wurtzite GaN with Zn on 25% of the cation sites and W on 8.33% of the cation sites, stress-free, one quasi-random Ga32Zn12W4N48 cell by r2SCAN+rVV10 => mean atomic charge of Ga from Bader analysis 1.66 e, mean atomic charge of W from Bader analysis 2.46 e, mean atomic charge of Zn from Bader analysis 1.12 e, mean atomic charge of N from Bader analysis -1.59 e
N-substituted TaSi₂(10-12) (Si-terminated, one Si → N, site depth 1.9 Å), N relaxes off the site by rev-vdW-DF2 => N height above the topmost atoms of the clean surface -0.67 Å, N displacement from the ideal lattice site 1.28 Å, shortest d(N–Si) 1.90 Å, shortest d(N–Ta) 2.14 Å, Bader charge on N -1.80 e, maximum host-atom displacement 0.14 Å